r²SCAN+rVV10 predicts that In-Zn-Ga-O glass (cation ratio In:Zn:Ga = 53:28:19) (remark: a learned potential made the glass) has a density of 6.245 g/cm^3, an E of 101.121 GPa, an average cation coordination of 4.992, an average bond distance of 2.068 Å and a formation energy of -1.757 eV/atom.